At the rev-vdW-DF2 level, RuO4 adsorbed on bare Cu(100) (coverage 0.99 per nm², intact) shows a shortest interfacial O-Cu bond, adsorbate O to substrate Cu of 1.93 angstrom.